Within r2SCAN meta-GGA, Al2 Cu1 V1 in P4/mmm, No. 123 is found to have a theoretical density of 5.17 g/cm^3, an energy relative to competing phases of 60 meV/atom, an E_coh of 4.18 eV atom⁻¹ and a Fermi-level density of states of 0.35 per eV per atom.